Simulation summary

## clean Si(001)-2×1, reaction SnH4(g) → SnH3* + H* (dissociative adsorption) at the two atoms of one dimer (bare Si and bare Si), 2.36 nm² cell
transition-state theory on rev-vdW-DF2//r²SCAN+rVV10 results
remark: r2SCAN+rVV10 missed its lab check on barriers; a barrierless path may exist
log10 of the rate constant of crossing the barrier in s⁻¹ (from the adsorbed state, 400 °C): 11.2
log10 of the rate constant of crossing the barrier in s⁻¹ (from the adsorbed state, 600 °C): 11.3
log10 of the rate constant of crossing the barrier in s⁻¹ (from the adsorbed state, 800 °C): 11.5
log10 of the rate constant of crossing the barrier in s⁻¹ (from the adsorbed state, 1000 °C): 11.5

## the reaction Ru(EtCp)(dmpd)* → Ru(dmpd)* + (EtCp)* on Ru(0001) precovered with 7.5 CO per nm², 1.59 nm² cell, dmpd: 2,4-dimethylpentadienyl
harmonic transition-state theory on optB88-vdW//rev-vdW-DF2 results
remark: the same calculation in rev-vdW-DF2 missed its lab check on clean surfaces' barriers; a lower path may have been missed; any barrier to entering the layer is left out; the saddle is mainly another motion than the bond's breaking; may be too fast, as any rise to the separated fragments isn't counted
log10 of the reaction probability per collision from the gas (300 °C, if the layer doesn't block it): 0.0

## TiC (space group Fm-3m), Rh migration by the vacancy mechanism, on C's site, paired with a vacancy of C
PBEsol on r²SCAN geometries results
remark: not checked against measurements; activation energies built on it missed their lab check
migration barrier (in all three dimensions): 2.49 eV
top of the highest hop in which the guest moves (above the lowest guest-vacancy pair): 2.49 eV

## a bilayer of H-WSTe (S-W-Te from the bottom) midway between AbA BcB and AbA CaC stacking, sites lettered from the bottom, anions in capitals
HSE06-D3(BJ) on r²SCAN+rVV10 geometries results
remark: not checked against measurements; sensitive to the layer spacing, which this method didn't relax
energy relative to AbA BcB stacking: 44.97 meV per unit cell